Calculated properties

formula; system; method; remark; result
aqueous-phase reaction of H₂O₂ with the titanium silicate model cluster TiF₃–OSi(OH)₃ that breaks the Ti–O bond but preserves the O–O bond; pathway with the entering group first bound to the metal, at 1 M etchant with 3 more explicit waters; PBE0-D3(BJ)/SMD//B3LYP-D4; "this method missed its lab check; includes the metal's uptake of water; the metal may hold too few waters; forms with a further bridge, which can be much lower, were left out"; "relative Gibbs energy of transition state 5 (Ti–O scission, 25 °C, separated reactants = 0) -5.6 kJ mol⁻¹; Gibbs energy ΔG of the post-reactive complex relative to the reactants at infinite separation (25 °C) -22.7 kJ mol⁻¹"
the aqueous cleavage of the Si-O bond of Si(OSiH3)F2-OSiH3 (a cluster model of SiO2) by OH⁻; 6 further explicit waters, etchant at 1 mol/L, associative path; ωB97M-V/SMD//B3LYP-D4; "this method missed its lab check; in ωB97M-V/SMD it lies below a neighboring minimum, so is no barrier from that side"; relative Gibbs energy of transition state 5 (Si–O scission, 25 °C, separated reactants = 0) 0.4 kJ mol⁻¹
Ge-Si bond oxidation of the SiGe model cluster Ge(OH)₃-SiH₃ by aqueous peroxyacetic acid/HF; 3 additional explicit water molecules, 1 M preassociated etchant, stepwise oxidation; LC-ωPBE-D3(BJ)/SMD//B3LYP-D4; "this method missed its lab check; no saddle was found, so a constrained structure stands in for it"; "Gibbs energy of the fifth transition state relative to the separated reactants (Si-O forms, 25 °C) 15.1 kJ/mol; Gibbs energy of the seventh transition state relative to the separated reactants (Si-F breaks and H transfer, 25 °C) 52.9 kJ/mol"
Ge–O bond cleavage by HCl in the germanium silicate cluster model GeF₃-OSi(OH)₃ in aqueous solution; with 3 extra water molecules treated explicitly, 1 mol L⁻¹ preassembled etchant, via an associative pathway; r2SCAN-D4/SMD//B3LYP-D4; this method missed its lab check; "relative Gibbs energy of transition state 5 (Ge–O scission, 25 °C, separated reactants = 0) -14.8 kJ mol⁻¹; Gibbs energy ΔG of the post-reactive complex relative to the reactants at infinite separation (25 °C) -45.8 kJ mol⁻¹"